DFT results

Calculations on a two-atom system of uncharged Zn and I in free space (state: lowest found, energy reference: free atoms) with scalar-relativistic ωB97M-V (remark: not checked against measurements) yield a V(r = 1.3 Å) of 45.08 eV, a V(r = 1.4 Å) of 29.45 eV, a V(r = 1.5 Å) of 19.09 eV, a V(r = 1.6 Å) of 12.12 eV, a V(r = 1.8 Å) of 4.212 eV and a V(r = 2 Å) of 0.672 eV.